ordered Hf0.5Ti0.5VO4 (Imm2), +1.6% biaxial strain in the (001) plane, other dimensions held / PBE+rVV10L / density of states N(E) averaged over approximately E_F ± 0.4 eV: 0.336 states/eV per atom / spin polarization ratio near the Fermi energy: 90.24 % / max. atomic spin moment m_s: 1.034 Bohr magnetons
zirconium monosilicide (Cmmm), started as Cmmm / DFT (PBEsol) / density of states N(E) averaged over approximately E_F ± 0.4 eV: 0.516 states/eV per atom
cupric selenide (Cmcm) / DFT-LDA / density of states N(E) averaged over approximately E_F ± 0.4 eV: 0.346 states/eV per atom
MnFe3Ni3Co (Pmm2), at 9 GPa / DFT (PBEsol) / density of states N(E) averaged over approximately E_F ± 0.4 eV: 1.268 states/eV per atom / spin polarization ratio near the Fermi energy: -19.32 % / max. atomic spin moment m_s: 2.582 Bohr magnetons